Calculations on Mg4Pt3AuGa2 in C2 with HSE12s yield an atomic volume of 17.8 Å3/atom.
Calculations on Ga2Al2P3As in P3m1 with r²SCAN+rVV10 yield a formation energy from the elements of -0.59 eV per atom.
With PET-OMat-S (machine-learned potential), we obtain for AgCu3Ga2 in P3m1 a Hill-averaged shear modulus G_H of 21.22 GPa, a VRH-averaged elastic modulus E of 59.35 GPa, a C11 of 127.0 GPa, a C12 of 96.36 GPa, a C13 of 68.35 GPa and a C33 of 157.6 GPa.
Calculations on KTiF2Br2 in P4/mmm with DFT-LDA yield a magnetic moment of 0.17 Bohr magnetons per atom.
Calculations on ordered Mg0.25Zn0.75S in P-43m with GGA-PBEsol yield a static k value of 8.5.
Calculations on NaBO2 in Cc with evGW0@r²SCAN yield a calculated energy gap of 7.74 eV.
Calculations on CaAlSi in P4/nmm with N12 yield a min. optical phonon freq. at Γ (imag. as negative) of 153.3 cm-1.
With GGA-PBEsol, we obtain for Ca2CoPtN in P4/mmm a C33 of 357.1 GPa, a C44 of 36.56 GPa, a free-carrier plasma energy averaged over all directions of 3.734 eV, a Drude ħω_p (ab-plane component) of 1.883 eV, a Drude plasma energy ħω_p along the c axis of 5.894 eV and a bulk resistivity × MFP, directional mean of 17.52 10⁻¹⁶ Ω m².
With MACE-MPA-0 (machine-learned potential), we obtain for YPt5As in P4/mmm (remark: without LO-TO splitting) a highest phonon wavenumber at q = 0 (without LO–TO splitting) of 205 cm-1.
With GGA-PBEsol, we obtain for RbAgSe in P63/mmc (remark: without LO-TO splitting) a highest phonon wavenumber at q = 0 (without LO–TO splitting) of 153 cm-1.
Calculations on GaAlBP3 in C2221 with DFT-LDA yield an electron effective mass m* of 0.35 m₀.
With r²SCAN, we obtain for Mg6Ga3Si2Ge in C2 (-0.8% biaxial strain in the (001) plane) a lattice parameter along the a axis of 8.826 Å, a b lattice parameter of 9.481 Å, a unit-cell parameter c of 5.708 Å, a ρ_calc of 3.502 g/cm3, an avg. NN distance r_NN of 2.576 Å and a shortest center-to-vertex distance in the Mg coordination polyhedron of 2.675 Å.
With DFT-LDA, we obtain for AuGaI4 in I-4 (remark: doubtful: it includes the strain energy of another functional's geometry) a formation energy from the elements of -0.61 eV per atom.
With GGA-PBEsol, we obtain for CdAg3 in P-6m2 a formation energy from the elements of -0.02 eV per atom.
Calculations on Hf2ZrSSe5 in Cm (+2% (001) biaxial strain) with DD-r²SCANH yield a calculated smallest valence-to-conduction band gap at the same k-point of 2.216 eV.
With v2-sregTM, we obtain for As2S2Se in R3m an electron effective mass m* of 0.21 m₀.